Calculated properties

## 4H-SiC/SiO2 heterostructure formed on the polar faces, C dangling bond (backed by three Si, a C adatom over a second-layer C) with added F (charge 0; 1.1 Å into the amorphous SiO2 from the interface at the Si face (0001) of 4H-SiC; nearest its centre are C at 0.7 Å, F at 0.7 Å and Si at 2.5 Å) in a stack
PBEsol on HSE06 geometries results
remark: atoms' shifts narrowly missed their lab check; one small model of the interface
defect-induced C 1s core-level binding-energy shift without final-state effects, for an individual atom 0.7 Å from the defect centre: 2.04 eV
average initial-state Si 2p BE shift due to the defect for 3 atoms 2.5 Å from its center: -0.01 eV
defect-induced C 1s core-level binding-energy shift without final-state effects, for an individual atom 2.9 Å from the defect centre: 0.19 eV
defect-induced O 1s core-level binding-energy shift without final-state effects, for an individual atom 3.1 Å from the defect centre: -0.25 eV
change in O 1s binding energy on introducing the defect (initial-state model, single atom, lower in value of 2 kinds of site 3.3 Å from the defect centre): -0.05 eV
initial-state contribution to the defect-induced O 1s binding-energy shift ΔEB of an individual atom 3.3 Å from the defect center (algebraically higher of 2 distinct shifts at that distance): 0.02 eV